DFT results

With HSE06+rVV10 on r2SCAN+rVV10 geometries, we obtain for single Bi atom on freestanding 1T-PtSe$_2$ monolayer with one Se vacancy in the top Se layer (binding site reached from above, in-plane periodic sheet, 47 atoms per cell excluding the adatom) a highest filled level relative to the vacuum (on the atom's side) of -5.58 eV and a lowest empty level relative to the vacuum (on the atom's side) of -5.19 eV. With r2SCAN on HSE06 geometries, we obtain for the O-vacancy pair (O$_{\mathrm{i}}$–V$_{\mathrm{Si}}$) in beta-silicon nitride [P6$_3$/m, no. 176] (charge +3, spin 1/2, about C1 symmetry, nucleus: N with 1 O at 1.41 Å and 2 Si at 1.72 to 1.74 Å, 2.26 Å from the atom with the most spin) a quadrupole coupling eQVzz/h of ¹⁴N of 7.90 MHz and a net spin on the atom (in its Voronoi cell) of 0.015 electrons. Calculations on the reaction Ag* + Cl* + CH4(g) → Ag(CH3)* + HCl(g) at a top Ag atom (originally bonded to 4 Cl) on (100) surface of AgCl (in-plane supercell area: 1.81 nm2) with RPBE//r2SCAN+rVV10 (remark: not checked against measurements; includes a rearrangement of the surface; the whole slab distorted, so it may not be the real surface) yield a reaction energy of the ligand's uptake of 1.57 eV. With r²SCAN, we obtain for an ordered alloy with Ge on 1 of 8 Ga sites in GaAs [F-43m] (neutral Ga7GeAs8 cell of symmetry F-43m, in tension along [111], other stresses relaxed) a transverse strain (along [1-10], at 1% tensile strain) of -0.3 %, a transverse strain (along [1-10], at 2.5% tensile strain) of -0.6 %, a transverse strain (along [1-10], at 5% tensile strain) of -1.1 %, a transverse strain (along [1-10], at 7.5% tensile strain) of -1.5 %, a transverse strain (along [1-10], at 10% tensile strain) of -1.8 % and a transverse strain (along [1-10], at 12.5% tensile strain) of -2.0 %. Calculations on wurtzite GaN doped with 8.33% B on the cation sites ((0001)-oriented film at -3% biaxial strain, single Ga$_{44}$B$_4$N$_{48}$ special quasirandom structure) with r2SCAN+rVV10 (remark: not checked against measurements) yield a longitudinal sound speed along c at open circuit of 8.57 km/s. Calculations on the gas-phase ligand exchange Ir(MeCp)(chd) + Al(CH3)3 → Ir(CH3)(chd) + Al(MeCp)(CH3)2 (chd: 1,3-cyclohexadiene) with ωB97M-V//ωB97X-D3(BJ) (remark: not checked against measurements) yield a reaction enthalpy at 298 K of 185.0 kJ/mol, a Gibbs energy of reaction at 100 °C and 1 bar of 178.3 kJ/mol, a Gibbs energy of reaction at 200 °C and 1 bar of 176.2 kJ/mol, a Gibbs energy of reaction at 300 °C and 1 bar of 174.0 kJ/mol and a Gibbs energy of reaction at 400 °C and 1 bar of 171.8 kJ/mol. Calculations on Y$_3$Cu$_4$Sn$_4$ [Immm, no. 71] (r2SCAN-optimized geometry with lattice parameters a < b < c) with r²SCAN yield a ballistic conductance per area (across the (001) plane) of 0.171 ×10¹⁵ S/m², a ballistic conductance per area (across the (100) plane) of 0.264 ×10¹⁵ S/m², a ballistic conductance per area (across the (010) plane) of 0.198 ×10¹⁵ S/m², a ballistic conductance per area (across the (110) plane) of 0.263 ×10¹⁵ S/m², a ballistic conductance per area (across the (101) plane) of 0.261 ×10¹⁵ S/m² and a ballistic conductance per area (across the (011) plane) of 0.201 ×10¹⁵ S/m². With r²SCAN, we obtain for shear displacement by [100] across the (011) plane in indium [I4/mmm, no. 139] (remark: not checked against measurements) a unstable stacking fault energy (relaxed only along the normal) of 72.2 mJ/m², a fraction of the slip at the energy's maximum (relaxed only along the normal) of 0.5 and a greatest restoring stress (relaxed only along the normal) of 0.68 GPa. Calculations on the reaction H* + H* → H2(g) (recombinative desorption) with one atom from each of two neighbouring top atoms that aren't dimerised (SiH-H and GeH-H) on H-passivated Si(001)-(2×1) (2.36 nm² simulation cell) with ωB97M-V//r2SCAN+rVV10 (remark: r2SCAN+rVV10 missed its lab check on barriers; a lower path may exist) yield an activation barrier of 2.62 eV and a reverse barrier (from the adsorbed products) of 2.50 eV. Calculations on the gas-phase dissociative ionization e⁻ + SnHEt → SnEt + H⁺ + 2 e⁻ with ωB97M-V//ωB97X-D3(BJ) (remark: not checked against measurements) yield a thermochemical threshold energy at 0 K of 16.06 eV. Calculations on an N dangling bond (backed by three Ga) near the interface of SiO2 on the polar faces of GaN (0.8 Å into the GaN from interface 2, the N face, (000-1), of GaN against SiO2, total charge 0, reaction: N• + H2 → N-H + H) with LC-ωPBE + transition-state theory with a kT/h prefactor (remark: one path at one site in one model; a higher saddle may be missing; not checked against measurements) yield a log10 of the zero-point-corrected forward rate per second (at 125 °C) of 3.7, a log10 of the zero-point-corrected forward rate per second (at 400 °C) of 7.7, a log10 of the zero-point-corrected reverse rate per second (at 125 °C) of -3.1 and a log10 of the zero-point-corrected reverse rate per second (at 400 °C) of 3.7. Calculations on CH$_2$CH(a) → CH$_2$C(a) + H(a) on the Mo(110) facet with harmonic transition-state theory on rev-vdW-DF2 (remark: this method missed its lab check on barriers) yield a log10 of the forward rate constant in s⁻¹ (200 °C) of 7.1, a log10 of the forward rate constant in s⁻¹ (300 °C) of 8.3, a log10 of the forward rate constant in s⁻¹ (400 °C) of 9.1 and a log10 of the backward rate constant in s⁻¹ (300 °C, per site at unit coverages) of 5.5. Calculations on wurtzite AlN doped with 33.3% Gd on the cation sites (cell and ions relaxed to zero stress, one Al$_{32}$Gd$_{16}$N$_{48}$ SQS cell, single ferroelectric domain) with r2SCAN+rVV10 (remark: not checked against measurements) yield a piezoelectric constant e33 of 1.81 C/m², a piezoelectric constant e31 of -0.78 C/m², a piezoelectric constant e15 of -0.47 C/m² and a piezoelectric constant e31,f of a clamped film of -1.69 C/m². Calculations on the anatase modification of TiO$_2$ ((001) film, +1% epitaxial strain, I41/amd phase, ideal anatase axes, a ≤ b) with PBEsol (remark: the same calculation in r2SCAN+rVV10 missed its lab check; r2SCAN+rVV10 missed a lab check of how strain shifts anatase's soft mode) yield a soft-mode frequency along a of 200 cm-1, a soft-mode frequency along b of 200 cm-1, a soft-mode frequency along c of 334 cm-1, a soft-mode share of the ionic permittivity along a of 0.90, a soft-mode share of the ionic permittivity along b of 0.90 and a soft-mode share of the ionic permittivity along c of 1. Calculations on vacancy-compensated Mg-doped Pca2₁ ZrO$_2$, Mg on 3.12% of cation sites and vacancies on 1.56% of O sites ((111) film with ε$_{xx}$ = ε$_{yy}$ = -2% in the film plane, one quasirandom Zr$_{31}$MgO$_{63}$ supercell, monodomain, index 1 for the long axis, index 3 for the polarization direction relative to fluorite) with LDA (remark: not checked against measurements) yield a piezoelectric constant e33 of -2.32 C/m², a piezoelectric constant e31 of -0.79 C/m², a piezoelectric constant e32 of -1.89 C/m², a piezoelectric constant e15 of -0.12 C/m² and a piezoelectric constant e24 of 0.79 C/m². With LAK on r2SCAN geometries, we obtain for a Ga atom (bonded to 4 O; 2.81 Å from the defect) at an O vacancy (charge +2; the missing O was bonded to 1 In and 2 Ga; nearest metals Ga at 2.3 Å, Ga at 2.3 Å, Ga at 2.6 Å, Ga at 2.8 Å and In at 3.1 Å) in a-InGaO (In:Ga = 1:1) (remark: such values missed their lab check; a learned potential made the glass; the sign means little, as η is near 1) a quadrupole coupling C_Q of ⁷¹Ga of -10.5 MHz. With r2SCAN molecular dynamics, we obtain for one impact of a neutral 15 eV He atom on bare W(100) surface (θ = 0° from the surface normal, impact parameters b$_1$ = 1.16 Å and b$_2$ = 1.63 Å (both top-layer W), T$_{slab}$ = 0 K, depth = 0 at the topmost host atom, negative above) (remark: one trajectory, not a mean) a gain in potential energy (at 18.7 fs) of 8.76 eV, a gain in potential energy (at 23.7 fs) of 10.47 eV, a gain in potential energy (at 26.7 fs) of 11.69 eV, a gain in potential energy (at 30.2 fs) of 8.41 eV, a gain in potential energy (at 43 fs) of 4.39 eV and a gain in potential energy (at 52.6 fs) of 2.01 eV. With r2SCAN+rVV10//rev-vdW-DF2, we obtain for the step in which adsorbed CH$_3$CH(CH$_3$)NC(CH$_3$)NC(CH$_3$)CH$_3$ and adsorbed O react to give adsorbed CH$_3$CH(CH$_3$)NC(CH$_3$)NC(CH$_2$)CH$_3$ and adsorbed OH on Cu(111) (remark: the same calculation in rev-vdW-DF2 missed its lab check) an activation barrier from the separately adsorbed reactants of 0.22 eV. With r²SCAN, we obtain for a freestanding 0.42 nm thick membrane with (100) surface orientation, made of titanium nitride [Fm$\bar{3}$m, no. 225] (thickness of 2 atomic planes) (remark: not checked against measurements) an excess energy over the bulk crystal (0 K) of 0.433 eV/atom and an excess energy per nominal surface area (0 K) of 1.55 J/m². With B2GP-PLYP-D3(BJ)//ωB97X-D3(BJ), we obtain for the gas-phase dissociation MoCp(NH2)2 → MoCp(NH2) + NH2 (remark: not checked against measurements; a ground state's spin is unsure) a bond dissociation energy at 0 K of 3.10 eV. Calculations on an ordered alloy with B substituting for 1 of 6 Al atoms in aluminum nitride [P6$_3$mc, no. 186] (wurtzite, charge-neutral Al$_5$BN$_6$ supercell, space group P31m, (10$\bar{1}$0)[$\bar{1}$2$\bar{1}$0] shear, other stress components relaxed) with RPBE yield a true shear stress (at 1.4% shear strain) of 1.87 GPa, a true shear stress (at 3.5% shear strain) of 4.64 GPa, a true shear stress (at 7% shear strain) of 8.98 GPa, a true shear stress (at 10.5% shear strain) of 12.8 GPa, a true shear stress (at 14% shear strain) of 15.9 GPa and a true shear stress (at 17.5% shear strain) of 18.0 GPa. With harmonic transition-state theory on optB88-vdW//rev-vdW-DF2, we obtain for the reaction Ir(acac)* → Ir* + acac* on Ir(111) (acac: acetylacetonate) (remark: the same calculation in rev-vdW-DF2 missed its lab check on barriers) a log10 of the forward rate constant in s⁻¹ (200 °C) of 1.5, a log10 of the forward rate constant in s⁻¹ (300 °C) of 3.7, a log10 of the forward rate constant in s⁻¹ (400 °C) of 5.2 and a log10 of the backward rate constant in s⁻¹ (300 °C, per site at unit coverages) of 8.6. With HSE06-D3(BJ)//r2SCAN+rVV10, we obtain for the ligand transfer F* + TiCl4 → Cl* + TiFCl3, which hands Cl to a top Zr atom (originally bonded to 5 F and 3 O) on surface-fluorinated monoclinic ZrO$_2$($\bar{1}$11) (F coverage: 18.0 atoms/nm²) (in-plane supercell area: 1.33 nm2) (remark: r2SCAN+rVV10 missed its lab check on barriers; a higher saddle may lie on the way; a lower path may exist; the starting site has a lower form; the surface is metastable, as it has a lower form) an activation barrier (from the adsorbed state) of 0.86 eV, a transition-state energy (relative to the separated reactants) of -0.27 eV and a reverse barrier (from the adsorbed products) of 0.38 eV. Calculations on one Xe atom in densified non-crystalline SiO$_2$ (energetically preferred site in one glass model, centered 2.95 Å from the nearest atom of the unperturbed network, closest approach Xe–O at 3.15 Å, guest at rest) with r2SCAN+rVV10 (remark: the glass is a bond-switching model) yield a harmonic wavenumber of the guest with the glass held still (highest mode) of 90 cm-1, a harmonic wavenumber of the guest with the glass held still (2nd highest mode) of 70 cm-1 and a harmonic wavenumber of the guest with the glass held still (3rd highest mode) of 60 cm-1. With ωB97X-D3(BJ), we obtain for gaseous SiClBr⁻ (doublet, anion of: bromochlorosilylene) a zero-point energy of 0.053 eV. With RPBE on r2SCAN+rVV10 geometries, we obtain for a polar Pca2_1 Hf$_{0.5}$Zr$_{0.5}$O$_2$(001) slab between the (110) faces of two molybdenum electrodes shorted together (8 cation planes thick, ordered alloy, bcc Mo strained to fit the film, abrupt single-domain model, polarization counted from cubic fluorite, with 1/2 O removed and 1/2 N added for each outermost cation at its top interface, polarized toward the top interface) (remark: not checked against measurements; includes any change in the interface's reconstruction) an energy change from the stoichiometric interface (relative to O2 and N2 at 0 K, uncorrected) of 2.03 eV per O replaced. With transition-state theory on rev-vdW-DF2//r2SCAN+rVV10, we obtain for the reaction Hf(OtBu)4 → C16H35HfO4* + H* (by C-H scission; Hf(OtBu)4 = tetrakis(tert-butoxo)hafnium) at a full inhibitor layer of bis(dimethylamino)dimethylsilane (bound by SiMe2(NMe2)2 → SiC6H17N2* + ½ H2; 1.9 per nm²) on bare Ru(0001) surface (1.57 nm² supercell, gas pressure 10 Pa) (remark: not checked against measurements; assumes that the H is carried off; the inhibitors move aside, over an unknown barrier; with estimated vibrations) a log10 of the net rate per site in s⁻¹, ignoring competing reactions (150 °C) of -20.6, a log10 of the net rate per site in s⁻¹, ignoring competing reactions (250 °C) of -17.8 and a log10 of the net rate per site in s⁻¹, ignoring competing reactions (350 °C) of -15.8. Calculations on the AlCl2* + CuI* → AlCl2I* + Cu* step on the (001) surface of θ-CuAl2 with Al termination with harmonic transition-state theory on optB88-vdW//rev-vdW-DF2 (remark: the same calculation in rev-vdW-DF2 missed its lab check on barriers; the saddle is only one stage's, and another may be higher; DFT didn't follow the whole path) yield a log10 of the forward rate constant in s⁻¹ (200 °C, per site at unit coverages) of 6.0, a log10 of the forward rate constant in s⁻¹ (300 °C, per site at unit coverages) of 7.1 and a log10 of the forward rate constant in s⁻¹ (400 °C, per site at unit coverages) of 7.8. With r2SCAN with spin–orbit coupling, we obtain for Mg$_3$Ir [P6$_3$cm, no. 185] (at the r2SCAN equilibrium geometry) a product ρλ of resistivity and mean free path (constant mean free path, along a) of 18.3 ×10⁻¹⁶ Ω m², a product ρλ of resistivity and mean free path (constant mean free path, along c) of 18.1 ×10⁻¹⁶ Ω m² and a product ρλ of resistivity and mean free path (constant mean free path, from the conductivity's mean over directions) of 18.2 ×10⁻¹⁶ Ω m². Calculations on an O atom (in C2H3O; bonded to C, and to Hf of the surface) of reacted acetic acid (split into C2H3O (on Hf and O) and OH (on Hf)) on bare m-HfO$_2$(001) surface (0.95 nm⁻² coverage) with PBEsol ΔSCF on r2SCAN+rVV10 geometries (remark: not checked against measurements; the surface is metastable, as it has a lower form; other products may be lower) yield a core-level O 1s binding-energy shift (relative to O bonded to C in gaseous AcOH) of -0.11 eV. With scalar-relativistic r2SCAN, we obtain for a two-atom system of uncharged Cl and Ga in free space (best candidate found for the electronic ground state) an energy of the next electron configuration found above the lowest (0.25 Å apart) of 0.62 eV, an energy of the next electron configuration found above the lowest (0.35 Å apart) of 0.10 eV, an energy of the next electron configuration found above the lowest (0.4 Å apart) of 0.44 eV and an energy of the next electron configuration found above the lowest (0.6 Å apart) of 0.53 eV. Calculations on the gas-phase dissociative ionization e⁻ + Mg(OEt) → Mg + OEt⁺ (rearranged) + 2 e⁻ with r2SCAN-D4//ωB97X-D3(BJ) (remark: not checked against measurements) yield a thermochemical threshold energy at 0 K of 8.99 eV.